InGaWO6 (P-421m), (100) surface, 4.7 Å film by mBEEF → ionization potential 8.0 eV
CsCl-type iron monosilicide by r²SCAN → density of states within about 0.4 eV of the Fermi level 0.490 states/eV per atom
Ag6Mo2O7F3Cl (P3m1), N substituting for O (site 2 of 3), 1 in 14 by GGA-PBEsol → substitution energy 3.7 eV
N₆TiY₅ (C2/m), point defect S_{N} (site 1 of 2), 1 of 18 replaced by r²SCAN+D3(BJ) → density of states within about 0.4 eV of the Fermi level 0.209 states/eV per atom
SrAu3Ge (C2/m), neutral Au-on-Ge antisite, 30-atom cell by WC → density of states within about 0.4 eV of the Fermi level 0.344 states/eV per atom
Pb₃Se₂Te (P2/m), (110) surface, 3.8 Å slab by HSE → mean distance to the nearest neighbour 2.821 Å, distance between the film's outermost nuclei 3.131 Å, shortest distance between two atoms 2.675 Å
YNiIn2 (Cmcm), (001) surface, 14.5 Å film by r²SCAN → work function 4.1 eV
AuInPd₂Sn₂ (P3̄m1) by HSE → density of states within about 0.2 eV of the Fermi level 0.337 states/eV per atom